{"formula": "wurtzite gallium nitride", "case": "Sn_Ga–Li_Ga, charge -1, Cs symmetry, local vibrational mode: the 2nd highest of 9, mostly of atoms other than the defect's Li", "xc": "DFT (r2SCAN)", "remark": "may lie within the host's longitudinal optical band", "share of the mode's kinetic energy (on an N 2.04 Å from the defect's Li)": 0.41, "share of the mode's kinetic energy (on an N 2.00 Å from the defect's Li, the higher in share of 2 such)": 0.14, "share of the mode's kinetic energy (on an N 2.00 Å from the defect's Li, the lower in share of 2 such)": 0.13, "share of the mode's kinetic energy (on an N 2.03 Å from the defect's Li)": 0.03}